DFT results

Compound  Space group  Case  Functional  Remark  Result
fluorinated w-ZnO(10-10) (11.9 F/nm²)  -  reaction Zn(PEt3)* + PEt3(g) → Zn(PEt3)2* at a top Zn atom (originally bonded to 4 F and 1 O), 1.34 nm² cell  HSE06-D3(BJ)//r2SCAN+rVV10  not checked against measurements; a state may be metastable; crowded by its periodic images; the surface is metastable, as it has a lower form  ΔE_rxn for the ligand-uptake step -1.63 eV
F_O in amorphous In-Ga-Zn-O (In:Ga:Zn = 1:4:1)  -  at an O site originally bonded to Ga at 1.81 Å, Ga at 1.87 Å, Zn at 1.94 Å, Fermi level at the conduction band minimum, against ½F2 and ½O2  HSE06  a learned potential made the glass; not checked against measurements; one site in one model  ΔEf (charge +1) -0.12 eV; ΔEf (charge -1) 0.92 eV
ZrCl4 adsorbed on amorphous SiO2 with 4.1 Si-CH3 per nm²  -  coverage 0.69 per nm², intact  r2SCAN+rVV10  one small patch, and a learned potential made the glass; at best metastable, as a reacted form is lower in r2SCAN+rVV10  net Bader charge of the adsorbate -0.06 e; vacuum-level change caused by the adsorbate 1.04 eV
the gas-phase dissociative ionization e⁻ + SiCl2(OH) → SiCl(OH) + Cl⁺ + 2 e⁻  -  -  r2SCAN-D4//ωB97X-D3(BJ)  not checked against measurements  thermochemical reaction threshold ΔE(0 K) 16.06 eV
diamond-cubic Ge  Fd-3m, No. 227  substitutional Re (Re_{Ge}), in the growth that favours it most, with chemical potentials relative to the elements of 0 eV for Re and 0 eV for Ge  r2SCAN with HSE06 band edges + a hydrogenic model with r2SCAN's band mass  an unsure finite-size correction; not checked against measurements  defect formation energy ΔHD,q (q = 0, EF = EV) 3.04 eV
Ni + Kr system (two neutral atoms in free space)  -  lowest electronic state found, positive if the Kr end is positive  scalar-relativistic r2SCAN  -  dipole moment at a separation of 1.2 Å -1.49 D; dipole moment at a separation of 1.3 Å -1.47 D; dipole moment at a separation of 1.4 Å -1.30 D; dipole moment at a separation of 1.5 Å -1.03 D; dipole moment at a separation of 1.6 Å -0.72 D; dipole moment at a separation of 1.8 Å -0.05 D
isolated slab with 6 metal-atom layers built from bulk P21/c HfO2 in the (-111) orientation  -  bare, doped with 1 Al for Hf and 1 F for O per 44 Å² cell, dopants in the outermost cation layer  r2SCAN+rVV10  not checked against measurements  nearest Al–F separation 3.04 Å; mean bond-vector change far from the dopant atoms 0.02 Å
MgO  Fm-3m  Ce on Mg's site  r2SCAN with HSE06 band edges  an unsure finite-size correction; not checked against measurements  ZPL position for hole capture by a center of charge +1 3.29 eV; lattice reorganization energy λ (h⁺ capture, initial q = +1) 0.97 eV; average phonon energy for hole capture in charge state +1 84 meV; lower bound on the electron–phonon coupling strength (Huang–Rhys S) for hole capture at defect charge +1 11.5; crossing-point barrier for nonradiative multiphonon hole capture by the center in charge state +1 1.39 eV; photoluminescence linewidth at 300 K for recombination of a valence-band hole with the defect in charge state +1 0.70 eV